First-principles data

In2SeS (space group R3m) was studied in rVV10, where its B_0 equals 30 GPa.

CaRbF3 (space group Pm-3m) was studied in PBE+D3, where its B_0 equals 53 GPa. Experimentally, it has a bulk modulus of 50.33 GPa (cubic perovskite, 298 K, adiabatic, from single-crystal elastic constants, ultrasonic pulse).

SrBiSbO6 (space group P312) was studied in BLYP+D4, where its B_0 equals 84 GPa.

Within PET-OMat-S (machine-learned potential), Zr5AuSn3 (space group P63/mcm) is found to have a B_0 of 107 GPa.

Within SevenNet-l3i5 (machine-learned potential), Nb2AsP (space group Imm2) is found to have a B_0 of 175 GPa.

Within PBE, MgZnSe2 (space group P3m1) is found to have a B_0 of 50 GPa.

Hf2ZrTi3H6 (space group Pm) was studied in SevenNet-l3i5 (machine-learned potential), where its B_0 equals 128 GPa.

HfGe2TiO8 (space group I-4) was studied in MACE-MPA-0+D3(BJ) (machine-learned potential), where its B_0 equals 214 GPa.